According to r²SCAN, Ti₆MnAl₂ [P-62m] has a field gradient Vzz (Mn) of 7.08 ×10²¹ V/m², a field gradient's asymmetry (Mn) of 0.05, a quadrupole coupling size (Mn) of 56.5 MHz, a highest NQR line (Mn) of 16.9 MHz, a field gradient Vzz (Al) of 3.08 ×10²¹ V/m² and a field gradient's asymmetry (Al) of 0.06.
According to r²SCAN, NiScIO₆ [P-31c] has a field gradient Vzz (Ni) of -0.50 ×10²¹ V/m², a field gradient's asymmetry (Ni) of 0.00, a quadrupole coupling size (Ni) of 1.98 MHz, a highest NQR line (Ni) of 0.988 MHz, a field gradient Vzz (Sc) of 3.73 ×10²¹ V/m² and a field gradient's asymmetry (Sc) of 0.00.
At the r2SCAN+rVV10 level, C₁₈H₂₁O₆P [P1] shows a field gradient Vzz (P) of -4.53 ×10²¹ V/m² and a field gradient's asymmetry (P) of 0.62.
According to r²SCAN, Ta3AuN [Cmcm] has a field gradient Vzz (N) of 0.86 ×10²¹ V/m², a field gradient's asymmetry (N) of 0.03, a quadrupole coupling size (N) of 0.426 MHz and a highest NQR line (N) of 0.323 MHz.
At the r²SCAN level, YNi₃Ga₂ [P6/mmm] shows a field gradient Vzz (Ga) of -8.29 ×10²¹ V/m², a field gradient's asymmetry (Ga) of 0.00, a quadrupole coupling size (Ga) of 34.3 MHz and a highest NQR line (Ga) of 17.1 MHz.
According to r²SCAN, BaAu₄Al [C2/m] has a field gradient Vzz (Ba) of -4.93 ×10²¹ V/m², a field gradient's asymmetry (Ba) of 0.26, a quadrupole coupling size (Ba) of 28.2 MHz, a highest NQR line (Ba) of 14.2 MHz, a field gradient Vzz (Al) of -1.52 ×10²¹ V/m² and a field gradient's asymmetry (Al) of 0.71.
According to r²SCAN, Zr₂MnGa₂ [P4/mbm] has a field gradient Vzz (Zr) of -4.86 ×10²¹ V/m², a field gradient's asymmetry (Zr) of 0.63, a quadrupole coupling size (Zr) of 20.7 MHz, a highest NQR line (Zr) of 5.82 MHz, a field gradient Vzz (Mn) of 2.78 ×10²¹ V/m² and a field gradient's asymmetry (Mn) of 0.10.
At the r2SCAN+U level, Dy₂V₂O₇ [Fd-3m] shows a field gradient Vzz (V) of -7.31 ×10²¹ V/m², a field gradient's asymmetry (V) of 0.00, a quadrupole coupling size (V) of 9.19 MHz and a highest NQR line (V) of 1.97 MHz.